Calculations on a Si dangling bond (backed by three Si, a centre of the Pb family) with P in place of the Si near the interface of (001) silicon with a Si₂N₂O overlayer (0.9 Å deep in Si, measured from interface 1) with DFT (r2SCAN) (remark: one site in one model; not checked against measurements) yield a passivation reaction energy (negative if exothermic) exchanging atoms with black P and Si (Fermi level at mid-gap of Si) of -0.99 eV.
With DFT (r2SCAN), we obtain for an In atom (bonded to 6 O at 2.07 to 2.44 Å) in amorphous In-Ga-Zn oxide (In:Ga:Zn = 1:2:1) (defect-free, quenched sample 8) (remark: such values missed their lab check, which had only other elements; a learned potential made the glass; the sign means little, as η is near 1) a quadrupole coupling C_Q of ¹¹⁵In of -125 MHz and a field-gradient asymmetry η of 0.92.
Calculations on the band of the torsion of SH bonded to Mo (one mode per cell) at the reacting site after the step O-MoCl4* + H2S → O-MoCl3(SH)* + HCl (earlier: MoCl5 binds at O-H and loses Cl as HCl) on α-cristobalite SiO₂(101) surface with 4.9 single silanol groups per nm² (cell area 1.6 nm²) with DFT-PBEsol (remark: such values missed their lab check in r2SCAN+rVV10; the product may have lower forms) yield a harmonic wavenumber of 433 cm-1.
Calculations on the reaction O-H* + SbCl3 → O-SbCl2* + HCl (first ligand exchange) on hydroxylated (0001) surface of α-Al₂O₃ with a bridging OH density of 15.3 nm⁻² (1.37 nm² surface cell) with transition-state theory on rev-vdW-DF2//r²SCAN+rVV10 (remark: r2SCAN+rVV10 missed its lab check on barriers; a higher saddle may lie on the way) yield a log10 of the rate constant of crossing the barrier in s⁻¹ (from the adsorbed state, 300 °C) of 6.5 and a log10 of the rate constant of crossing the barrier in s⁻¹ (from the adsorbed state, 400 °C) of 7.5.
With DFT (LDA), we obtain for vacancy-compensated La-doped Pca2₁ ZrO₂, La on 6.25% of cation sites and vacancies on 1.56% of O sites ((001) thin film, -2% epitaxial strain, one Zr₃₀La₂O₆₃ SQS supercell, lowest unconstrained path found for ferroelectric switching of 32 f.u.) (remark: not checked against measurements) a switching barrier of 27.4 meV per formula unit.
With TASK on r²SCAN+rVV10 geometries, we obtain for 2H-MoSe2 (P63/mmc) with Ge on 2.08% of the Se sites (6.7×10²⁰ cm⁻³) (bulk layered crystal, periodic array of neutral dopants, at the undoped r2SCAN+rVV10 lattice, no spin-orbit coupling) (remark: not checked against measurements) a shift on doping of the lowest level into which the valence band edge splits of -0.077 eV, a spectral weight of the lowest level into which the valence band edge splits of 82 %, a shift on doping of the second-lowest level into which the valence band edge splits of 0.644 eV and a spectral weight of the second-lowest level into which the valence band edge splits of 16 %.
With optB86b-vdW, we obtain for a bilayer of MoSiGeN4 (N-Ge-N-Mo-N-Si-N from the bottom) on WSi2N4 in AbBcBbA CbBaBbC stacking (stacking sequence read from the bottom up, capital letters denote anions, lattice-matched by strain) (remark: not checked against measurements) a valence band maximum relative to the vacuum above of -4.697 eV and a conduction band minimum relative to the vacuum above of -3.910 eV.
Calculations on the reaction MoCp2Cl2(g) + 4 Zn(C2H5)2(g) → Mo(s) + 2 Zn(C2H5)Cl(g) + 2 Zn(g) + 2 CpH(g) + 6 C2H4(g) + 2 H2(g) with ωB97M-V with measured sublimation enthalpies (remark: this method missed its lab check) yield a reaction enthalpy at 298 K of 3.98 eV.